{"compound": "FrUTaO6", "space_group": "Pnma", "system": "temperature: 300", "method": "r2SCAN", "κ_L along the highest-κ direction at room temperature (r2SCAN, BTE) [W/m-K]": 1.66, "average LTC at room temperature excluding isotope scattering, from r2SCAN Boltzmann transport calculations [W/m-K]": 1.62, "four-phonon scattering rate of heat-carrying phonons normalized to their total rate at room temperature (Boltzmann equation, r2SCAN functional) [%]": 11, "mean free path above which phonons carry half of the heat at room temperature (Boltzmann transport, r²SCAN) [nm]": 5.1}
{"compound": "tetragonal barium selenate", "space_group": "#88", "system": "temperature: 300", "method": "r2SCAN", "κ_L along the highest-κ direction at room temperature (r2SCAN, BTE) [W/m-K]": 1.47, "average LTC at room temperature excluding isotope scattering, from r2SCAN Boltzmann transport calculations [W/m-K]": 1.36, "four-phonon scattering rate of heat-carrying phonons normalized to their total rate at room temperature (Boltzmann equation, r2SCAN functional) [%]": 27, "mean free path above which phonons carry half of the heat at room temperature (Boltzmann transport, r²SCAN) [nm]": 6.9}
{"compound": "rhombohedral AlRh(BO3)2", "space_group": "#148", "system": "temperature: 300, grain: 20", "method": "r2SCAN", "κ_L along the highest-κ direction at room temperature (r2SCAN, BTE) [W/m-K]": 47.57, "average LTC at room temperature excluding isotope scattering, from r2SCAN Boltzmann transport calculations [W/m-K]": 43.82, "four-phonon scattering rate of heat-carrying phonons normalized to their total rate at room temperature (Boltzmann equation, r2SCAN functional) [%]": 2, "mean free path above which phonons carry half of the heat at room temperature (Boltzmann transport, r²SCAN) [nm]": 112.2}
{"compound": "rhombohedral NaInS2", "space_group": "#166", "system": "temperature: 300", "method": "r2SCAN", "κ_L along the highest-κ direction at room temperature (r2SCAN, BTE) [W/m-K]": 3.36, "average LTC at room temperature excluding isotope scattering, from r2SCAN Boltzmann transport calculations [W/m-K]": 2.88, "four-phonon scattering rate of heat-carrying phonons normalized to their total rate at room temperature (Boltzmann equation, r2SCAN functional) [%]": 10, "mean free path above which phonons carry half of the heat at room temperature (Boltzmann transport, r²SCAN) [nm]": 12.0}
{"compound": "trigonal NaCaYF6", "space_group": "#143", "system": "temperature: 300", "method": "r2SCAN", "κ_L along the highest-κ direction at room temperature (r2SCAN, BTE) [W/m-K]": 4.73, "lattice thermal conductivity along the least conductive direction at room temperature (r2SCAN) [W/m-K]": 2.90, "ratio of the largest to the smallest principal lattice thermal conductivity at room temperature calculated with r2SCAN": 1.6, "average LTC at room temperature excluding isotope scattering, from r2SCAN Boltzmann transport calculations [W/m-K]": 3.51, "⟨Γ/ω⟩ (phonon BTE, r2SCAN, 300 K) [%]": 2.9, "mean free path above which phonons carry half of the heat at room temperature (Boltzmann transport, r²SCAN) [nm]": 8.7}
{"compound": "monoclinic Cs2Na3TaO5", "space_group": "#15", "system": "temperature: 300", "method": "r2SCAN", "κ_L along the highest-κ direction at room temperature (r2SCAN, BTE) [W/m-K]": 1.62, "average LTC at room temperature excluding isotope scattering, from r2SCAN Boltzmann transport calculations [W/m-K]": 1.13, "four-phonon scattering rate of heat-carrying phonons normalized to their total rate at room temperature (Boltzmann equation, r2SCAN functional) [%]": 11, "mean free path above which phonons carry half of the heat at room temperature (Boltzmann transport, r²SCAN) [nm]": 7.8}
{"compound": "orthorhombic Mg2PtO4", "space_group": "#74", "system": "temperature: 300", "method": "r2SCAN", "κ_L along the highest-κ direction at room temperature (r2SCAN, BTE) [W/m-K]": 68.04, "lattice thermal conductivity along the least conductive direction at room temperature (r2SCAN) [W/m-K]": 30.87, "ratio of the largest to the smallest principal lattice thermal conductivity at room temperature calculated with r2SCAN": 2.2, "average LTC at room temperature excluding isotope scattering, from r2SCAN Boltzmann transport calculations [W/m-K]": 44.25, "mean relative phonon linewidth at room temperature (r2SCAN) [%]": 0.6, "wave-like tunneling fraction of the lattice thermal conductivity at room temperature from the Boltzmann transport equation with r2SCAN [%]": 1}
{"compound": "beta-aluminum titanate", "system": "temperature: 300, grain: 20", "method": "r2SCAN", "κ_L along the highest-κ direction at room temperature (r2SCAN, BTE) [W/m-K]": 13.28, "average LTC at room temperature excluding isotope scattering, from r2SCAN Boltzmann transport calculations [W/m-K]": 12.55, "four-phonon scattering rate of heat-carrying phonons normalized to their total rate at room temperature (Boltzmann equation, r2SCAN functional) [%]": 9, "mean free path above which phonons carry half of the heat at room temperature (Boltzmann transport, r²SCAN) [nm]": 100.9}
{"compound": "orthorhombic Li3SrCuN2", "space_group": "#74", "system": "temperature: 300", "method": "r2SCAN", "κ_L along the highest-κ direction at room temperature (r2SCAN, BTE) [W/m-K]": 12.96, "average LTC at room temperature excluding isotope scattering, from r2SCAN Boltzmann transport calculations [W/m-K]": 7.99, "four-phonon scattering rate of heat-carrying phonons normalized to their total rate at room temperature (Boltzmann equation, r2SCAN functional) [%]": 16, "mean free path above which phonons carry half of the heat at room temperature (Boltzmann transport, r²SCAN) [nm]": 13.3}
{"compound": "orthorhombic osmium diselenide", "space_group": "#58", "system": "temperature: 300", "method": "r2SCAN", "κ_L along the highest-κ direction at room temperature (r2SCAN, BTE) [W/m-K]": 37.81, "lattice thermal conductivity along the least conductive direction at room temperature (r2SCAN) [W/m-K]": 24.70, "ratio of the largest to the smallest principal lattice thermal conductivity at room temperature calculated with r2SCAN": 1.5, "average LTC at room temperature excluding isotope scattering, from r2SCAN Boltzmann transport calculations [W/m-K]": 31.85, "mean relative phonon linewidth at room temperature (r2SCAN) [%]": 0.2, "wave-like tunneling fraction of the lattice thermal conductivity at room temperature from the Boltzmann transport equation with r2SCAN [%]": 0.0}
{"compound": "Mg3ZrN3F", "space_group": "Pm-3m", "system": "temperature: 300", "method": "r2SCAN", "κ_L along the highest-κ direction at room temperature (r2SCAN, BTE) [W/m-K]": 14.40, "lattice contribution to the thermal conductivity along the least conducting axis at room temperature, calculated by solving the BTE with the r²SCAN functional [W/m-K]": 14.40, "max/min LTC anisotropy at room temperature (DFT-r2SCAN + BTE)": 1.00, "average LTC at room temperature excluding isotope scattering, from r2SCAN Boltzmann transport calculations [W/m-K]": 14.77, "mean relative phonon linewidth at room temperature (r2SCAN) [%]": 2.8, "wave-like tunneling fraction of the lattice thermal conductivity at room temperature from the Boltzmann transport equation with r2SCAN [%]": 3}
{"compound": "PtO2", "space_group": "C2/m", "system": "temperature: 300", "method": "r2SCAN", "κ_L along the highest-κ direction at room temperature (r2SCAN, BTE) [W/m-K]": 197.07, "lattice contribution to the thermal conductivity along the least conducting axis at room temperature, calculated by solving the BTE with the r²SCAN functional [W/m-K]": 37.27, "max/min LTC anisotropy at room temperature (DFT-r2SCAN + BTE)": 5.29, "average LTC at room temperature excluding isotope scattering, from r2SCAN Boltzmann transport calculations [W/m-K]": 102.87, "⟨Γ/ω⟩ (phonon BTE, r2SCAN, 300 K) [%]": 0.3, "wave-like tunneling fraction of the lattice thermal conductivity at room temperature from the Boltzmann transport equation with r2SCAN [%]": 0.0}
{"compound": "delafossite AgRhO2", "space_group": "#166", "system": "temperature: 300", "method": "r2SCAN", "κ_L along the highest-κ direction at room temperature (r2SCAN, BTE) [W/m-K]": 72.22, "lattice contribution to the thermal conductivity along the least conducting axis at room temperature, calculated by solving the BTE with the r²SCAN functional [W/m-K]": 39.04, "max/min LTC anisotropy at room temperature (DFT-r2SCAN + BTE)": 1.85, "average LTC at room temperature excluding isotope scattering, from r2SCAN Boltzmann transport calculations [W/m-K]": 61.77, "⟨Γ/ω⟩ (phonon BTE, r2SCAN, 300 K) [%]": 0.7, "wave-like tunneling fraction of the lattice thermal conductivity at room temperature from the Boltzmann transport equation with r2SCAN [%]": 0.0}
{"compound": "NaHoGeO4", "space_group": "Pnma", "method": "r2SCAN", "κ_L along the highest-κ direction at room temperature (r2SCAN, BTE) [W/m-K]": 5.83, "mean free path above which phonons carry half of the heat at room temperature (Boltzmann transport, r²SCAN) [nm]": 34.8, "average LTC at room temperature excluding isotope scattering, from r2SCAN Boltzmann transport calculations [W/m-K]": 4.64, "four-phonon scattering rate of heat-carrying phonons normalized to their total rate at room temperature (Boltzmann equation, r2SCAN functional) [%]": 5}
{"compound": "orthorhombic RbK2InP2", "space_group": "#72", "system": "temperature: 300", "method": "r²SCAN+rVV10", "κ_L along the highest-κ direction at room temperature (r2SCAN, BTE) [W/m-K]": 0.86, "lattice contribution to the thermal conductivity along the least conducting axis at room temperature, calculated by solving the BTE with the r²SCAN functional [W/m-K]": 0.76, "max/min LTC anisotropy at room temperature (DFT-r2SCAN + BTE)": 1.13, "average LTC at room temperature excluding isotope scattering, from r2SCAN Boltzmann transport calculations [W/m-K]": 0.80, "mean relative phonon linewidth at room temperature (dispersion-corrected r2SCAN) [%]": 4.8, "wave-like tunneling fraction of the lattice thermal conductivity at room temperature from r2SCAN with van der Waals corrections [%]": 19}
{"compound": "trigonal TbCuTe2", "space_group": "#156", "system": "temperature: 300", "method": "r2SCAN", "κ_L along the highest-κ direction at room temperature (r2SCAN, BTE) [W/m-K]": 3.71, "average LTC at room temperature excluding isotope scattering, from r2SCAN Boltzmann transport calculations [W/m-K]": 3.43, "four-phonon scattering rate of heat-carrying phonons normalized to their total rate at room temperature (Boltzmann equation, r2SCAN functional) [%]": 10, "mean free path above which phonons carry half of the heat at room temperature (Boltzmann transport, r²SCAN) [nm]": 59.9}
{"compound": "trigonal AgGa(SeO3)2", "space_group": "#164", "system": "temperature: 300", "method": "r2SCAN", "κ_L along the highest-κ direction at room temperature (r2SCAN, BTE) [W/m-K]": 1.81, "lattice contribution to the thermal conductivity along the least conducting axis at room temperature, calculated by solving the BTE with the r²SCAN functional [W/m-K]": 0.54, "max/min LTC anisotropy at room temperature (DFT-r2SCAN + BTE)": 3.34, "average LTC at room temperature excluding isotope scattering, from r2SCAN Boltzmann transport calculations [W/m-K]": 1.39, "⟨Γ/ω⟩ (phonon BTE, r2SCAN, 300 K) [%]": 7.6, "wave-like tunneling fraction of the lattice thermal conductivity at room temperature from the Boltzmann transport equation with r2SCAN [%]": 23}
{"compound": "anatase titanium dioxide", "space_group": "#141", "system": "temperature: 300", "method": "r2SCAN", "κ_L along the highest-κ direction at room temperature (r2SCAN, BTE) [W/m-K]": 11.91, "average LTC at room temperature excluding isotope scattering, from r2SCAN Boltzmann transport calculations [W/m-K]": 10.34, "four-phonon scattering rate of heat-carrying phonons normalized to their total rate at room temperature (Boltzmann equation, r2SCAN functional) [%]": 13, "mean free path above which phonons carry half of the heat at room temperature (Boltzmann transport, r²SCAN) [nm]": 24.4}
{"compound": "rhombohedral Cs4MgBr6", "space_group": "#167", "system": "temperature: 300", "method": "r2SCAN", "κ_L along the highest-κ direction at room temperature (r2SCAN, BTE) [W/m-K]": 0.34, "average LTC at room temperature excluding isotope scattering, from r2SCAN Boltzmann transport calculations [W/m-K]": 0.28, "four-phonon scattering rate of heat-carrying phonons normalized to their total rate at room temperature (Boltzmann equation, r2SCAN functional) [%]": 14, "mean free path above which phonons carry half of the heat at room temperature (Boltzmann transport, r²SCAN) [nm]": 7.2}
{"compound": "tetragonal lanthanum oxytelluride", "space_group": "#139", "system": "temperature: 300", "method": "r2SCAN", "κ_L along the highest-κ direction at room temperature (r2SCAN, BTE) [W/m-K]": 9.60, "lattice thermal conductivity along the least conductive direction at room temperature (r2SCAN) [W/m-K]": 3.96, "ratio of the largest to the smallest principal lattice thermal conductivity at room temperature calculated with r2SCAN": 2.4, "average LTC at room temperature excluding isotope scattering, from r2SCAN Boltzmann transport calculations [W/m-K]": 7.86, "mean relative phonon linewidth at room temperature (r2SCAN) [%]": 1.6, "wave-like tunneling fraction of the lattice thermal conductivity at room temperature from the Boltzmann transport equation with r2SCAN [%]": 1}
{"compound": "Al2UO6", "space_group": "P-31m", "system": "temperature: 300", "method": "r2SCAN", "κ_L along the highest-κ direction at room temperature (r2SCAN, BTE) [W/m-K]": 22.18, "lattice contribution to the thermal conductivity along the least conducting axis at room temperature, calculated by solving the BTE with the r²SCAN functional [W/m-K]": 21.79, "max/min LTC anisotropy at room temperature (DFT-r2SCAN + BTE)": 1.02, "average LTC at room temperature excluding isotope scattering, from r2SCAN Boltzmann transport calculations [W/m-K]": 21.95, "⟨Γ/ω⟩ (phonon BTE, r2SCAN, 300 K) [%]": 0.9, "wave-like tunneling fraction of the lattice thermal conductivity at room temperature from the Boltzmann transport equation with r2SCAN [%]": 2}
{"compound": "tetragonal Na2SrP4O12", "space_group": "#125", "method": "r2SCAN", "κ_L along the highest-κ direction at room temperature (r2SCAN, BTE) [W/m-K]": 2.20, "mean free path above which phonons carry half of the heat at room temperature (Boltzmann transport, r²SCAN) [nm]": 10.1, "average LTC at room temperature excluding isotope scattering, from r2SCAN Boltzmann transport calculations [W/m-K]": 2.07, "four-phonon scattering rate of heat-carrying phonons normalized to their total rate at room temperature (Boltzmann equation, r2SCAN functional) [%]": 19}
{"compound": "beta-hafnium tetrafluoride", "system": "temperature: 300", "method": "r2SCAN", "κ_L along the highest-κ direction at room temperature (r2SCAN, BTE) [W/m-K]": 3.12, "average LTC at room temperature excluding isotope scattering, from r2SCAN Boltzmann transport calculations [W/m-K]": 2.66, "four-phonon scattering rate of heat-carrying phonons normalized to their total rate at room temperature (Boltzmann equation, r2SCAN functional) [%]": 11, "mean free path above which phonons carry half of the heat at room temperature (Boltzmann transport, r²SCAN) [nm]": 31.7}
{"compound": "rhombohedral rubidium indium molybdate", "space_group": "#148", "system": "temperature: 300", "method": "r2SCAN", "κ_L along the highest-κ direction at room temperature (r2SCAN, BTE) [W/m-K]": 1.33, "lattice contribution to the thermal conductivity along the least conducting axis at room temperature, calculated by solving the BTE with the r²SCAN functional [W/m-K]": 0.61, "max/min LTC anisotropy at room temperature (DFT-r2SCAN + BTE)": 2.18, "average LTC at room temperature excluding isotope scattering, from r2SCAN Boltzmann transport calculations [W/m-K]": 1.09, "⟨Γ/ω⟩ (phonon BTE, r2SCAN, 300 K) [%]": 5.2, "wave-like tunneling fraction of the lattice thermal conductivity at room temperature from the Boltzmann transport equation with r2SCAN [%]": 25}